First-principles data

zirconium tin selenide ZrSnSe4, sheet
functional: DFT-LDA
avg. NN distance r_NN: 2.668 angstrom
thickness between the outermost atoms: 3.184 angstrom
a-axis length: 3.684 angstrom
b-axis length: 6.645 angstrom
avg. NN distance at the Zr site (6 neighbors): 2.671 angstrom

scandium tantalum oxide ScTaO4 (#13), with the lattice vectors of InTaO4
functional: DFT (PBE)
avg. NN distance r_NN: 1.987 angstrom
avg. NN distance at the Sc site (6 neighbors): 2.174 angstrom